crystal & system & functional & interatomic distance R(Cr-Cl) of the cleaving bond [Å] & MBO of the breaking Cr–Cl bond & interatomic distance R(H-N) of the cleaving bond [Å] & MBO of the breaking H–N bond & Cr-N distance (forming bond) [Å] & Cr–N Mayer bond order (forming bond) \\
\hline
transition state of the gas-phase protolysis CrO2Cl2 + (CH3)2NNH2 → CrO2(CH3N(CH3)NH)Cl + HCl & via the spin-singlet route & ωB97X-D3(BJ) & 3.02 & 0.28 & 1.10 & 0.67 & 1.97 & 1.06 \\